A neutral I vacancy in TiVI6 (space group P-31m) (24-atom cell, from the pure elements) was studied in PBE+D3(BJ), where its formation enthalpy equals 2.15 eV. Within DFT (r2SCAN), a neutral Si-on-Al antisite defect in AlNbCSi (space group R3m) (28 atoms per supercell, pure elements as reference) (remark: doubtful: it includes the strain energy of another functional's geometry) is found to have a formation enthalpy of 0.65 eV. A neutral B interstitial in W (space group Im-3m) (32-atom cell, from the pure elements) was studied in PET-OMat-S (machine-learned potential), where its formation enthalpy equals 2.22 eV. A neutral Mg-on-Au antisite defect in B2 AuMg (space group Pm-3m) (32-atom host supercell, Au-rich regime) was studied in PET-OMAD-S (machine-learned potential), where its formation enthalpy equals 2.08 eV. A neutral Y-on-In antisite defect in Y2InN3 (space group I4/mmm) (30 atoms per supercell, pure elements as reference) was studied in RPBE (remark: doubtful: it includes the strain energy of another functional's geometry), where its formation enthalpy equals -3.88 eV. Within AM05, a neutral Ta vacancy (site 2 of 2) in LaYTa2O8 (space group C2) (24 atoms per supercell, pure elements as reference) (remark: doubtful: it includes the strain energy of another functional's geometry) is found to have a formation enthalpy of 13.06 eV. A neutral O vacancy (site 4 of 4) in Mg4Zn3O7 (space group C2/m) (56-atom cell, from the pure elements) was studied in DFT (r2SCAN), where its formation enthalpy equals 5.69 eV. Within DFT-PBE, a neutral O vacancy (next to 1 Hf and 2 V) in Hf2TiVO8 (space group P2/m) (24 atoms per supercell, pure elements as reference) is found to have a formation enthalpy of 4.04 eV. Within DFT-PBEsol, a neutral O vacancy (site 6 of 6) in Zn3In2O6 (space group R3m) (33 atoms per supercell, pure elements as reference) is found to have a formation enthalpy of 4.08 eV. Within DFT-PBEsol, a neutral O vacancy (site 2 of 3) in KLaTi2O6 (space group Amm2) (40 atoms per supercell, pure elements as reference) is found to have a formation enthalpy of 4.79 eV. A neutral In vacancy in In2AlP3 (space group P-3m1) (24-atom cell, from the pure elements) was studied in PET-OMat-S (machine-learned potential), where its formation enthalpy equals 1.77 eV. Within DFT-PBE, a neutral Cu-on-P antisite defect in copper(I) tetrathiophosphate (space group Pmn21) (32 atoms per supercell, pure elements as reference) is found to have a formation enthalpy of 1.16 eV. A neutral O interstitial in TaNbCN (space group P3m1) (36-atom cell, from the pure elements) was studied in MACE-MPA-0 (machine-learned potential), where its formation enthalpy equals 0.38 eV. Within PBE+D3, a neutral O vacancy (site 3 of 3) in SnGe2O6 (space group C2) (36 atoms per supercell, pure elements as reference) (remark: doubtful: it includes the strain energy of another functional's geometry) is found to have a formation enthalpy of 2.92 eV. Within DFT-PBEsol, a neutral O vacancy (site 3 of 4) in SnGeSi2O8 (space group Imm2) (36 atoms per supercell, pure elements as reference) is found to have a formation enthalpy of 4.87 eV. A neutral interstitial O atom in rock-salt sodium bromide (32-atom host supercell, Na-rich regime) was studied in SevenNet-l3i5 (machine-learned potential), where its formation enthalpy equals 0.94 eV.